First-principles data

Formula  Space group  Theory  Result
La3In2Ge  #164  r2SCAN meta-GGA  partial DOS of La 5d states at EF per eV and La atom 0.50; partial DOS of La 4f states at EF per eV and La atom 0.089; partial DOS of In 5s states at EF per eV and In atom 0.042; partial DOS of In 5p states at EF per eV and In atom 0.26; partial DOS of Ge 4s states at EF per eV and Ge atom 0.031; partial DOS of Ge 4p states at EF per eV and Ge atom 0.19
Y6BS5  C2/m  r2SCAN meta-GGA  partial DOS of Y 4d states at EF per eV and Y atom 0.54; partial DOS of B 2p states at EF per eV and B atom 0.14; partial DOS of S 3p states at EF per eV and S atom 0.060